S-covered Mo(100) at a coverage of 1.3 S atoms/nm², starting from the clean surface, surface unit cell of 0.79 nm²
functional: r²SCAN+rVV10
remark: a rebuilt layer, which a real surface needn't reach; r2SCAN+rVV10's magnetism here may be an artefact
broken back-bond count per simulation cell: 1

Si(111), with one H on each top Si atom, after adsorbing 0.9 HF per nm², 1.15 nm² cell
functional: r²SCAN+rVV10
remark: a rebuilt layer, which a real surface needn't reach
broken back-bond count per simulation cell: 1

HF adsorbed on clean Ge(100)-p(2×2) with tilted dimers, 3.1 molecules nm⁻², surface unit cell of 1.28 nm²
functional: r²SCAN+rVV10
broken back-bond count per simulation cell: 0.0

amorphous HfO2 with 6.7 OH per nm², after replacing 3.3 OH per nm² by F, 1.20 nm² cell
functional: r²SCAN+rVV10
remark: a rebuilt layer, which a real surface needn't reach; one patch of a glass that a learned potential made
broken back-bond count per simulation cell: 3

initially bare a-Al<sub>2</sub>O<sub>3</sub> with 14.4 HCl adsorbed per nm², surface unit cell of 1.11 nm²
functional: r²SCAN+rVV10
remark: a rebuilt layer, which a real surface needn't reach; one patch of a glass that a learned potential made
broken back-bond count per simulation cell: 13

α-quartz SiO<sub>2</sub>(0001) with initially 9.7 Q2 silanols (OH groups) per nm², after 1.4 HCl per nm² have adsorbed, surface unit cell of 1.44 nm²
functional: r²SCAN+rVV10
broken back-bond count per simulation cell: 0.0

HBr-treated ZnO(10-10) (wurtzite, bare before treatment, 0.7 molecules adsorbed per nm²), surface unit cell of 1.34 nm²
functional: r²SCAN+rVV10
broken back-bond count per simulation cell: 0.0

NH<sub>2</sub>/NH<sub>3</sub>-terminated AlN(0001) (3:1, one ligand on every top Al) after NH<sub>2</sub>-to-F exchange at 3.0 sites/nm², surface unit cell of 1.00 nm²
functional: r²SCAN+rVV10
remark: the polar slab has an unscreened field
broken back-bond count per simulation cell: 0.0

N-covered Al(110) at a coverage of 2.2 N atoms/nm², starting from the clean surface, surface unit cell of 0.90 nm²
functional: r²SCAN+rVV10
remark: a rebuilt layer, which a real surface needn't reach
broken back-bond count per simulation cell: 3

TiN(111), with a full layer of O in the places of the next N, after adsorbing 19.4 Cl per nm², surface unit cell of 0.93 nm²
functional: r²SCAN+rVV10
remark: a rebuilt layer, which a real surface needn't reach
broken back-bond count per simulation cell: 45

N-covered Ni(100) at a coverage of 12.5 N atoms/nm², starting from the clean surface, surface unit cell of 0.96 nm²
functional: r²SCAN+rVV10
remark: a lower structure may exist; a rebuilt layer, which a real surface needn't reach; its electronic state is in doubt; the slab may be too thin
broken back-bond count per simulation cell: 8

O-covered NiAl(110) at a coverage of 1.1 O atoms/nm², starting from the clean surface, surface unit cell of 0.92 nm²
functional: r²SCAN+rVV10
broken back-bond count per simulation cell: 0.0